Calculated properties

## elementary step *N(CH$_3$)$_2$ → *CH$_3$NCH$_2$ + *H on the Si/Ti-terminated (131) facet of TiSi$_2$ (C54 structure, a < b < c)
r²SCAN+rVV10//rev-vdW-DF2 results
remark: the same calculation in rev-vdW-DF2 missed its lab check
activation energy (E$_a$) relative to the adsorbed reactant state: 1.05 eV

## reaction Mo(CH2CHCH2)Cp(CO)2* → Mo(CH2CHCH2)Cp(CO)* + CO* on Mo(110) precovered with 1.7 (Cp) per nm², surface cell area 1.75 nm²
rev-vdW-DF2 results
remark: this method missed its lab check on clean surfaces' barriers; an adsorbed state may be short-lived
activation energy (E$_a$) relative to the adsorbed reactant state: 0.42 eV

## reaction Ru(Cp)* → Ru(cyclo[CCHCHCHCH])* + H* on Ru(10-15)
RPBE//rev-vdW-DF2 results
remark: the barrier may be far too high, as the path may not begin at the reactant's lowest pose
activation energy (E$_a$) relative to the adsorbed reactant state: 0.95 eV

## CH$_3$C(C)CH$_3$* dissociation to CH$_3$C(C)CH$_2$* + H* at the (111) surface of nickel
optB88-vdW//rev-vdW-DF2 results
remark: the same calculation in rev-vdW-DF2 missed its lab check
activation energy (E$_a$) relative to the adsorbed reactant state: 0.91 eV

## surface reaction cyclo[C(CCHO)CCHCHCH](ads) → cyclo[C(CCO)CCHCHCH](ads) + H(ads) on Rh(211)
optB88-vdW//rev-vdW-DF2 results
remark: the same calculation in rev-vdW-DF2 missed its lab check
activation energy (E$_a$) relative to the adsorbed reactant state: 0.75 eV

## the reaction CF3CO* → CF2CO* + F* on Ir(211)
rev-vdW-DF2 results
remark: this method missed its lab check
activation energy (E$_a$) relative to the adsorbed reactant state: 1.14 eV

## the reaction NH2* → NH* + H* on Al-terminated Al3Ta(110)
r²SCAN+rVV10//rev-vdW-DF2 results
remark: the same calculation in rev-vdW-DF2 missed its lab check
activation energy (E$_a$) relative to the adsorbed reactant state: 1.56 eV

## transfer of one hydrogen atom from adsorbed MoO$_2$(NH$_3$)Cl to the Mo/N-terminated β-Mo$_2$N(001) surface to leave adsorbed MoO$_2$(NH$_2$)Cl
rev-vdW-DF2 results
remark: this method missed its lab check
activation energy (E$_a$) relative to the adsorbed reactant state: 0.50 eV

## the reaction cyclo[CCCHCHCHCH]* → CCHCHCHCHC* on Si-terminated TiSi(210) (axes b < c < a)
optB88-vdW//rev-vdW-DF2 results
remark: the same calculation in rev-vdW-DF2 missed its lab check
activation energy (E$_a$) relative to the adsorbed reactant state: 1.09 eV

## SiH$_4$* → SiH$_3$* + H* on the Ni/Si-terminated NiSi(010) surface (lattice parameters b < a < c)
RPBE//rev-vdW-DF2 results
activation energy (E$_a$) relative to the adsorbed reactant state: 0.16 eV
transition-state level on the energy profile, with the gas-phase reactant as zero: -0.06 eV

## the reaction MoF* → Mo* + F* on Mo/Si-terminated tetragonal MoSi2(110)
r²SCAN+rVV10//rev-vdW-DF2 results
remark: the same calculation in rev-vdW-DF2 missed its lab check
activation energy (E$_a$) relative to the adsorbed reactant state: 1.09 eV

## surface reaction CH$_3$O* → HCHO* + H* on the Ni-terminated δ-Ni$_2$Si(100) surface (axes b < a < c)
r²SCAN+rVV10//rev-vdW-DF2 results
remark: the same calculation in rev-vdW-DF2 missed its lab check
activation energy (E$_a$) relative to the adsorbed reactant state: 1.01 eV